Computed values

Ca2IrZnC (P4/mmm), at 20 GPa by DFT (PBEsol) → atomic volume 16.1 Å3/atom
C₅H₈S₃ (C2/c, monoclinic) by HSE06+D3 → atomic volume 12.2 Å3/atom
Ga₂AlN₂P (Imm2, orthorhombic), ε_biax = -0.5% in the (010) plane by DFT (PBEsol) → atomic volume 13.6 Å3/atom
Hf3TiRh4Si4 (Cc) by PET-OMAD-S (machine-learned potential) → atomic volume 15.1 Å3/atom